Formula	Symmetry	Case	Method	Remark	γ_surf [J/m²]
(001)-oriented perovskite CaCrO₃ surface	-	5.2 Å thick	hybrid DFT (HSE06)	not the ground state; doubtful: it includes the strain energy of another functional's geometry	0.94
(110)-oriented CaLaCuGa surface	F4̄3m, No. 216	12.8 Å thick	rMS-RPBEl	doubtful: it includes the strain energy of another functional's geometry	0.74
(001)-oriented Hf₂NiGe₂ surface	C2/m, No. 12	8.5 Å thick	DFT-PBEsol	-	1.98
(010)-oriented Rb₂ZnGe surface	Cmcm, No. 63	7.8 Å thick	DFT-PBEsol	-	0.33
RaCrS2	P4/nmm	(100) surface, 9.2 Å film	hybrid DFT (HSE06)	doubtful: it includes the strain energy of another functional's geometry	0.58
Ca3Pt2In3	P-62m	(10-10) surface, 12.7 Å film	HSEsol	doubtful: it includes the strain energy of another functional's geometry	0.97
(100)-oriented NbPt₂ surface	Immm, No. 71	7.0 Å thick	DFT-PBEsol	-	2.61
(110)-oriented Co₄Ni surface	I4/m, No. 87	3.9 Å thick	MEAM (force field)	-	2.03